Simulation summary

compound & system & theory & remark & 300 K lattice thermal conductivity at a defect density of 1E17 cm-3 [W m⁻¹ K⁻¹] & phonon heat conductivity for 1 × 10¹⁸ defects per cubic centimetre at 300 K [W m⁻¹ K⁻¹] & κ$_{L}$ at 300 K with 1 × 10¹⁹ defects/cm³ [W m⁻¹ K⁻¹] & phononic thermal conductivity at 300 K with 1 × 10²⁰ defects per cubic centimeter [W m⁻¹ K⁻¹] & κ$_{L}$ at 300 K with 1 × 10²¹ defects/cm³ [W m⁻¹ K⁻¹] \\
\hline
argutite (germanium dioxide) & $\mathrm{As_{Ge}}$, charge state +1, free-carrier scattering neglected, directionally averaged & r²SCAN + T-matrix and Boltzmann transport & this method missed its lab check on dopants that give free carriers; the defect's scattering is probably a little low; the change in the bonds probably reaches beyond the atoms calculated & 53.5 & 53.5 & 53.3 & 51.5 & 41.1 \\
corundum (alumina) & $\mathrm{C_{O}}$, charge state -2, free-carrier scattering neglected, directionally averaged & PBEsol (partly with r²SCAN force constants) + T-matrix and Boltzmann transport & the same calculation in r2SCAN missed its lab check on dopants that give free carriers; the defect's scattering is probably a little low; the change in the bonds probably reaches beyond the atoms calculated & 36.5 & 36.4 & 35.8 & 31.5 & 19.9 \\